Crystal & Symmetry & Case & Functional & Remark & Principal ²⁹Si hyperfine value (smallest in size) [MHz] & Principal ²⁹Si hyperfine value (middle in size) [MHz] & Principal ²⁹Si hyperfine value (largest in size) [MHz] \\
\hline
4H-SiC & P63mc & As on Si's site next to Mg on Si's site, 4H polytype, charge 0, spin 1/2, on the quasi-cubic site of Si and the quasi-cubic site of Si, about C1 symmetry, nucleus: Si with 4 C at 1.87 to 1.89 Å, 1.87 Å from the atom with the most spin & HSE06 hybrid DFT & the isotropic part lacks core polarization & 27.6 & 28.5 & 29.5 \\